Computed values

Within PET-MAD-S 1.6 (machine-learned potential), In2GaAlSb3As [P1] (+2% biaxial strain in the (001) plane) is found to have a mean atomic volume of 30.7 Å³/atom. intermetallic TaAu2Cu [No. 99] was studied in MS-PBEl (remark: doubtful), where its mean magnitude of the group velocity on the Fermi surface equals 4.788 10⁵ m/s. Within PBEsol, ZrWSi [P-62m] (remark: doubtful) is found to have a room-temperature resistivity of 126.0 uOhm cm. intermetallic WCu4 [No. 87] was studied in PBEsol, where its enthalpy of formation equals 0.37 eV/atom. Within PBEsol, Li4AgBr5 (lithium silver bromide) [No. 160] is found to have a reciprocal of the direction-averaged inverse hole effective mass of 1.113 m_0, a Hill-averaged shear modulus G_H of 5.41 GPa, a Hill-averaged Young's modulus of 14.99 GPa, a C11 of 30.01 GPa and a C12 of 17.84 GPa. intermetallic Nb6InBi [No. 200] was studied in LDA (VWN), where its average DOS within approximately ±0.4 eV of the Fermi level equals 1.179 states/eV per atom. AlGa2PAs2 [I-4m2] (+3% uniaxial strain along [100]) was studied in LDA, where its mean atomic volume equals 21.7 Å³/atom. BaIrSiO6 [No. 149] was studied in r2SCAN, where its unit-cell parameter a equals 4.977 Å, its c equals 5.807 Å, its volumetric mass density equals 6.047 g/cm3, its average nearest-neighbor distance ⟨d_NN⟩ equals 1.906 Å, its shortest O–neighbor distance in the first coordination shell equals 1.793 Å and its maximum first-shell bond length around oxygen equals 1.932 Å.